{"formula": "Sc2Ga3AlN6", "sg": "Cmmm", "case": "(010) surface, 6.4 Å film", "xc": "DFT-PBEsol", "specific surface energy [J m⁻²]": 0.9}